Compound & Symmetry & expt. & Method & Result \\
\hline
corundum-type V2O3 & R-3c & - & HSE06, on the structure from r2SCAN+U & optical dielectric constant 5.70 \\
B2 ruthenium monoaluminide & Pm$\bar{3}$m, no. 221 & density 7.87 g/cm³ (CsCl type (B2), theoretical density) & r2SCAN meta-GGA & crystal density 7.98 g/cm3; energy relative to the most stable decomposition products -74 meV per atom; DOS(E$_{F}$) 0.78 per eV per atom \\